First-principles data

Calculations on Zr<sub>4</sub>PtC<sub>2</sub> in Cmcm, orthorhombic with r2SCAN meta-GGA yield a states at the Fermi level of 0.43 per eV per atom. With r2SCAN meta-GGA, we obtain for Sr<sub>6</sub>Pt<sub>2</sub>Ag in P-31m, trigonal a states at the Fermi level of 0.54 per eV per atom. With r2SCAN meta-GGA, we obtain for Y<sub>3</sub>AgIn<sub>2</sub> in P-3m1, trigonal a states at the Fermi level of 0.62 per eV per atom. Calculations on Zr<sub>3</sub>Rh<sub>5</sub> in Cmmm, orthorhombic with r2SCAN meta-GGA yield a states at the Fermi level of 0.40 per eV per atom. With r2SCAN meta-GGA, we obtain for CaRh4Si2 in P42/mnm a states at the Fermi level of 0.79 per eV per atom. Calculations on LaY<sub>2</sub>InC in P4/mmm, tetragonal with r2SCAN meta-GGA yield a states at the Fermi level of 0.21 per eV per atom. Calculations on Ni<sub>2</sub>Pd<sub>6</sub>Au<sub>3</sub> in P-1, triclinic with r2SCAN meta-GGA yield a states at the Fermi level of 0.59 per eV per atom. Calculations on MgCu<sub>4</sub>ZnIn<sub>2</sub> in P4/mmm, tetragonal with r2SCAN meta-GGA yield a states at the Fermi level of 0.19 per eV per atom. With r2SCAN meta-GGA, we obtain for SrMgPd<sub>2</sub>Ga<sub>4</sub> in R-3m, rhombohedral a states at the Fermi level of 0.36 per eV per atom. With r2SCAN meta-GGA, we obtain for Mg<sub>2</sub>NiIr in Fm-3m, cubic a states at the Fermi level of 0.40 per eV per atom. Calculations on Pt<sub>3</sub>Cd<sub>2</sub>Ga in R-3m, rhombohedral with r2SCAN meta-GGA yield a states at the Fermi level of 0.23 per eV per atom. With r2SCAN meta-GGA, we obtain for SrAu<sub>2</sub>Al<sub>3</sub> in C2/m, monoclinic a states at the Fermi level of 0.37 per eV per atom.